Q: What does DFT (r2SCAN) give for YbAG (Yb3Al5O12)?
A: The ΔH_f is -3.42 eV atom⁻¹.

Q: What does DFT (r2SCAN) give for YNb31N32 (No. 221)?
A: The ΔH_f is -1.13 eV atom⁻¹.

Q: What does DFT (r2SCAN) give for Sc5Ru (No. 12)?
A: The ΔH_f is -0.22 eV atom⁻¹.

Task: estimate the DFT (r2SCAN) result for Co3Ir (No. 187).
Answer: ΔH_f 0.06 eV atom⁻¹

Task: estimate the hybrid DFT (HSE06) result for YCrO3 (No. 62).
Answer: ΔH_f -3.08 eV atom⁻¹

Task: estimate the r2SCANh result for Mg8Cd4Zn3SnS16 (No. 119).
Answer: ΔH_f -1.22 eV atom⁻¹

Q: What does DFT (r2SCAN) give for Mo4Cr3 (No. 139)?
A: The ΔH_f is 0.14 eV atom⁻¹.

Q: What does MS2 give for Sc2Zn3Ga3 (Pmmm)?
A: The ΔH_f is -0.46 eV atom⁻¹.